First-principles data

According to GGA-PBEsol, wurtzite Al0.67Sc0.33N doped with 16.7% La on the cation sites ((0001) film, +3% biaxial strain, one Al24Sc16La8N48 SQS, single-domain) (remark: not checked against measurements) has a piezoelectric constant e33 of 2.90 C/m², a piezoelectric constant e31 of -0.59 C/m², a piezoelectric constant e15 of -0.28 C/m² and a piezoelectric constant e31,f of a clamped film of -2.71 C/m². According to r²SCAN+rVV10, ZrO2:Lu (Pca2₁, 6.25% cation-site substitution, 1.56% of O sites vacant for charge balance) ((111) film, -2% biaxial strain, Zr30Lu2O63 SQS cell, single domain, axis 1 = long axis, axis 3 ∥ P (fluorite reference)) (remark: not checked against measurements) has a piezoelectric constant e33 of -1.94 C/m², a piezoelectric constant e31 of -0.79 C/m², a piezoelectric constant e32 of -1.92 C/m², a piezoelectric constant e15 of -0.08 C/m² and a piezoelectric constant e24 of 0.77 C/m². At the GGA-PBEsol level, wurtzite Al0.75Sc0.25N with Ca on 2.08% of the cation sites and Zr on 2.08% of the cation sites (stress-free, one quasi-random Al34Sc12ZrCaN48 cell, single domain) (remark: not checked against measurements) shows a piezoelectric constant e33 of 2.35 C/m², a piezoelectric constant e31 of -0.72 C/m², a piezoelectric constant e15 of -0.30 C/m² and a piezoelectric constant e31,f of a clamped film of -2.10 C/m². At the DFT-LDA level, wurtzite GaN doped with 4.17% Sb on the cation sites (fully relaxed, single Ga46Sb2N48 SQS, single domain) (remark: not checked against measurements; functionals disagree widely) shows a piezoelectric constant e33 of 0.25 C/m². According to r²SCAN, wurtzite Al0.75Sc0.25N doped with 8.33% In on the cation sites (fully relaxed, single Al32Sc12In4N48 SQS, single domain) (remark: not checked against measurements) has a piezoelectric constant e33 of 1.99 C/m², a piezoelectric constant e31 of -0.66 C/m², a piezoelectric constant e15 of -0.28 C/m² and a piezoelectric constant e31,f of a clamped film of -1.64 C/m². At the r²SCAN level, wurtzite AlN with La on 16.7% of the cation sites ((0001) film at -1% biaxial strain, one quasi-random Al40La8N48 cell, single domain) (remark: not checked against measurements) shows a piezoelectric constant e33 of 0.96 C/m², a piezoelectric constant e31 of -0.62 C/m², a piezoelectric constant e15 of -0.61 C/m² and a piezoelectric constant e31,f of a clamped film of -0.94 C/m². According to HSE, polar orthorhombic (Pca21) HfO2 with Al on 6.25% of the cation sites and Nb on 6.25% of the cation sites (stress-free, one quasi-random Hf28Al2Nb2O64 cell, single domain, axis 1 the long one and 3 along the polarization as counted from fluorite) (remark: not checked against measurements) has a piezoelectric constant e33 of -1.66 C/m², a piezoelectric constant e31 of -3.08 C/m², a piezoelectric constant e32 of -1.75 C/m², a piezoelectric constant e15 of -0.59 C/m² and a piezoelectric constant e24 of 0.58 C/m². At the r²SCAN level, wurtzite Al0.67Sc0.33N doped with 16.7% Ga on the cation sites ((0001) film, -3% biaxial strain, one Al24Sc16Ga8N48 SQS, single-domain) (remark: not checked against measurements) shows a piezoelectric constant e33 of 1.23 C/m², a piezoelectric constant e31 of -0.74 C/m², a piezoelectric constant e15 of -0.47 C/m² and a piezoelectric constant e31,f of a clamped film of -1.30 C/m². At the DFT-LDA level, ZrO2 (Pca2₁) ((101) thin film under +1% epitaxial strain, equal biaxial, single-domain, Cartesian 1 along the longest lattice vector, 3 along +P with fluorite as the zero of polarization) (remark: not checked against measurements) shows a piezoelectric constant e33 of -1.67 C/m², a piezoelectric constant e31 of -1.38 C/m², a piezoelectric constant e32 of -1.61 C/m², a piezoelectric constant e15 of -0.20 C/m² and a piezoelectric constant e24 of 0.81 C/m². At the DFT-LDA level, ZrO2:Sn (Pca2₁, Sn on 12.5% of cation sites) (no applied stress, random alloy modelled by one Zr28Sn4O64 SQS, single-domain, axis convention: 1 the longest axis, 3 parallel to P on the fluorite-referenced branch) (remark: not checked against measurements) shows a piezoelectric constant e33 of -2.24 C/m², a piezoelectric constant e31 of -2.15 C/m², a piezoelectric constant e32 of -1.97 C/m², a piezoelectric constant e15 of -0.28 C/m² and a piezoelectric constant e24 of 0.59 C/m². At the GGA-PBEsol level, Y-substituted wurtzite AlN (25% of all cation sites) with substitution limited to every second c-plane cation layer (fully relaxed Al36Y12N48 supercell, single-domain) (remark: not checked against measurements) shows a piezoelectric constant e33 of 1.55 C/m², a piezoelectric constant e31 of -0.54 C/m², a piezoelectric constant e15 of -0.49 C/m² and a piezoelectric constant e31,f of a clamped film of -1.24 C/m². At the DFT-LDA level, polar orthorhombic (Pca21) Hf0.5Zr0.5O2 with Al on 6.25% of the cation sites and compensating vacancies on 1.56% of the O sites ((111) film at -1% biaxial strain, one quasi-random Hf15Zr15Al2O63 cell, single domain, axis 1 the long one and 3 along the polarization as counted from fluorite) (remark: not checked against measurements) shows a piezoelectric constant e33 of -1.87 C/m², a piezoelectric constant e31 of -1.07 C/m², a piezoelectric constant e32 of -1.74 C/m², a piezoelectric constant e15 of -0.13 C/m² and a piezoelectric constant e24 of 0.88 C/m². At the DFT-LDA level, HfO2:Ti (Pca2₁, Ti on 12.5% of cation sites) ((111) film, +2% biaxial strain, Hf28Ti4O64 SQS cell, single domain, axis 1 = long axis, axis 3 ∥ P (fluorite reference)) (remark: not checked against measurements) shows a piezoelectric constant e33 of -2.71 C/m², a piezoelectric constant e31 of -4.68 C/m², a piezoelectric constant e32 of -2.96 C/m², a piezoelectric constant e15 of -0.73 C/m² and a piezoelectric constant e24 of 0.51 C/m². According to GGA-PBEsol, wurtzite GaN alloyed with Zn and Ti at 16.7% and 16.7% of the cation sites, respectively (fully relaxed, single Ga32Zn8Ti8N48 SQS, single domain) (remark: not checked against measurements) has a piezoelectric constant e33 of 0.96 C/m², a piezoelectric constant e31 of -0.42 C/m², a piezoelectric constant e15 of -0.22 C/m² and a piezoelectric constant e31,f of a clamped film of -0.77 C/m². According to GGA-PBEsol, polar orthorhombic (Pca21) HfO2 with Sr on 6.25% of the cation sites and compensating vacancies on 3.12% of the O sites ((111) film at -2% biaxial strain, one quasi-random Hf30Sr2O62 cell, single domain, axis 1 the long one and 3 along the polarization as counted from fluorite) (remark: not checked against measurements) has a piezoelectric constant e33 of -1.55 C/m², a piezoelectric constant e31 of -0.70 C/m², a piezoelectric constant e32 of -1.64 C/m², a piezoelectric constant e15 of -0.08 C/m² and a piezoelectric constant e24 of 0.61 C/m². At the DFT-LDA level, polar orthorhombic (Pca21) ZrO2 with La on 3.12% of the cation sites, Gd on 3.12% of the cation sites and compensating vacancies on 1.56% of the O sites (stress-free, one quasi-random Zr30LaGdO63 cell, single domain, axis 1 the long one and 3 along the polarization as counted from fluorite) (remark: not checked against measurements) shows a piezoelectric constant e33 of -1.89 C/m², a piezoelectric constant e31 of -1.03 C/m², a piezoelectric constant e32 of -1.85 C/m², a piezoelectric constant e15 of -0.13 C/m² and a piezoelectric constant e24 of 0.74 C/m². At the GGA-PBEsol level, polar orthorhombic (Pca21) ZrO2 with Ga on 6.25% of the cation sites and Nb on 6.25% of the cation sites (stress-free, one quasi-random Zr28Ga2Nb2O64 cell, single domain, axis 1 the long one and 3 along the polarization as counted from fluorite) (remark: not checked against measurements) shows a piezoelectric constant e33 of -1.73 C/m², a piezoelectric constant e31 of -2.28 C/m², a piezoelectric constant e32 of -2.09 C/m², a piezoelectric constant e15 of -0.35 C/m² and a piezoelectric constant e24 of 0.94 C/m². According to r²SCAN+rVV10, wurtzite AlN alloyed with Mg and Ta at 25% and 12.5% of the cation sites, respectively ((0001) film, +3% biaxial strain, one Al30Mg12Ta6N48 SQS, single-domain) (remark: not checked against measurements; functionals disagree widely) has a piezoelectric constant e33 of 3.35 C/m². According to GGA-PBEsol, wurtzite AlN alloyed with Be and Zr at 4.17% and 4.17% of the cation sites, respectively (fully relaxed, single Al44Be2Zr2N48 SQS, single domain) (remark: not checked against measurements) has a piezoelectric constant e33 of 1.75 C/m², a piezoelectric constant e31 of -0.64 C/m², a piezoelectric constant e15 of -0.33 C/m² and a piezoelectric constant e31,f of a clamped film of -1.25 C/m². According to r²SCAN, HfO2:Mg (Pca2₁, 3.12% cation-site substitution, 1.56% of O sites vacant for charge balance) ((001) film, -3% biaxial strain, Hf31MgO63 SQS cell, single domain, axis 1 = long axis, axis 3 ∥ P (fluorite reference)) (remark: not checked against measurements) has a piezoelectric constant e33 of -0.13 C/m², a piezoelectric constant e31 of -0.56 C/m², a piezoelectric constant e32 of -1.51 C/m², a piezoelectric constant e15 of 0.02 C/m² and a piezoelectric constant e24 of 0.83 C/m². According to HSE, polar orthorhombic (Pca21) ZrO2 with Er on 18.8% of the cation sites and compensating vacancies on 4.69% of the O sites (stress-free, one quasi-random Zr26Er6O61 cell, single domain, axis 1 the long one and 3 along the polarization as counted from fluorite) (remark: not checked against measurements; the polar phase is strongly distorted; a more distorted form of the stress-free polar phase is lower) has a piezoelectric constant e33 of 0.14 C/m², a piezoelectric constant e31 of 0.48 C/m², a piezoelectric constant e32 of -0.22 C/m², a piezoelectric constant e15 of 0.20 C/m² and a piezoelectric constant e24 of 0.76 C/m². According to HSE, wurtzite Al0.67Sc0.33N alloyed with Zn and Si at 8.33% and 8.33% of the cation sites, respectively (fully relaxed, single Al24Sc16Si4Zn4N48 SQS, single domain) (remark: not checked against measurements) has a piezoelectric constant e33 of 2.48 C/m², a piezoelectric constant e31 of -0.69 C/m², a piezoelectric constant e15 of -0.26 C/m² and a piezoelectric constant e31,f of a clamped film of -2.25 C/m². At the r²SCAN level, wurtzite ZnO with Si on 4.17% of the cation sites and compensating vacancies on 4.17% of the cation sites (stress-free, one quasi-random Zn44Si2O48 cell, single domain) (remark: not checked against measurements) shows a piezoelectric constant e33 of 1.18 C/m², a piezoelectric constant e31 of -0.61 C/m², a piezoelectric constant e15 of -0.47 C/m² and a piezoelectric constant e31,f of a clamped film of -1.18 C/m². According to HSE, wurtzite Al0.67Sc0.33N with Ca on 2.08% of the cation sites and Hf on 2.08% of the cation sites (stress-free, one quasi-random Al30Sc16HfCaN48 cell, single domain) (remark: not checked against measurements) has a piezoelectric constant e33 of 2.58 C/m², a piezoelectric constant e31 of -0.70 C/m², a piezoelectric constant e15 of -0.24 C/m² and a piezoelectric constant e31,f of a clamped film of -2.44 C/m². At the GGA-PBEsol level, wurtzite ZnO doped with 25% Be on the cation sites ((0001) film, -3% biaxial strain, one Zn36Be12O48 SQS, single-domain) (remark: not checked against measurements; functionals disagree widely) shows a piezoelectric constant e33 of 0.24 C/m². At the DFT-LDA level, wurtzite Al0.75Sc0.25N doped with 8.33% La on the cation sites ((0001) film, -1% biaxial strain, one Al32Sc12La4N48 SQS, single-domain) (remark: not checked against measurements) shows a piezoelectric constant e33 of 2.33 C/m², a piezoelectric constant e31 of -0.72 C/m², a piezoelectric constant e15 of -0.55 C/m² and a piezoelectric constant e31,f of a clamped film of -1.94 C/m². According to r²SCAN, polar orthorhombic (Pca21) ZrO2 with Ge on 3.12% of the cation sites (stress-free, one quasi-random Zr31GeO64 cell, single domain, axis 1 the long one and 3 along the polarization as counted from fluorite) (remark: not checked against measurements) has a piezoelectric constant e33 of -1.58 C/m², a piezoelectric constant e31 of -2.22 C/m², a piezoelectric constant e32 of -1.96 C/m², a piezoelectric constant e15 of -0.38 C/m² and a piezoelectric constant e24 of 0.87 C/m². At the r²SCAN+rVV10 level, wurtzite AlN alloyed with Ca and Zr at 8.33% and 8.33% of the cation sites, respectively ((0001) film, -1% biaxial strain, one Al40Ca4Zr4N48 SQS, single-domain) (remark: not checked against measurements) shows a piezoelectric constant e33 of 1.50 C/m², a piezoelectric constant e31 of -0.70 C/m², a piezoelectric constant e15 of -0.44 C/m² and a piezoelectric constant e31,f of a clamped film of -1.28 C/m². According to HSE, wurtzite AlN with Be on 12.5% of the cation sites and Ti on 12.5% of the cation sites (stress-free, one quasi-random Al36Be6Ti6N48 cell, single domain) (remark: not checked against measurements) has a piezoelectric constant e33 of 2.18 C/m², a piezoelectric constant e31 of -0.54 C/m², a piezoelectric constant e15 of -0.17 C/m² and a piezoelectric constant e31,f of a clamped film of -1.51 C/m². At the DFT-LDA level, polar orthorhombic (Pca21) Hf0.5Zr0.5O2 with Y on 12.5% of the cation sites and Ta on 12.5% of the cation sites (stress-free, one quasi-random Hf12Zr12Y4Ta4O64 cell, single domain, axis 1 the long one and 3 along the polarization as counted from fluorite) (remark: not checked against measurements) shows a piezoelectric constant e33 of -1.73 C/m², a piezoelectric constant e31 of -1.38 C/m², a piezoelectric constant e32 of -1.51 C/m², a piezoelectric constant e15 of -0.18 C/m² and a piezoelectric constant e24 of 0.77 C/m². At the r²SCAN level, Hf0.5Zr0.5O2:La (Pca2₁, 6.25% cation-site substitution, 1.56% of O sites vacant for charge balance) ((111) film, -1% biaxial strain, Hf15Zr15La2O63 SQS cell, single domain, axis 1 = long axis, axis 3 ∥ P (fluorite reference)) (remark: not checked against measurements) shows a piezoelectric constant e33 of -1.49 C/m², a piezoelectric constant e31 of -1.53 C/m², a piezoelectric constant e32 of -1.73 C/m², a piezoelectric constant e15 of -0.45 C/m² and a piezoelectric constant e24 of 0.63 C/m². According to DFT-LDA, wurtzite ZnO doped with 16.7% Mg on the cation sites ((0001) film, -1% biaxial strain, one Zn40Mg8O48 SQS, single-domain) (remark: not checked against measurements) has a piezoelectric constant e33 of 1.24 C/m², a piezoelectric constant e31 of -0.74 C/m², a piezoelectric constant e15 of -0.56 C/m² and a piezoelectric constant e31,f of a clamped film of -1.36 C/m².